Simulation summary

With rSCAN, we obtain for orthorhombic ordered Sr2Sb0.75As0.25 [Amm2] (remark: doubtful: it includes the strain energy of another functional's geometry) a Sr2Sb–Sr2As mixing energy (I4/mmm endmembers as reference) of 8.138 meV/atom.
Calculations on orthorhombic ordered Sr2Sb0.5As0.5 [Cmcm] with HSEsol yield a Sr2Sb–Sr2As mixing energy (I4/mmm endmembers as reference) of 14.23 meV/atom.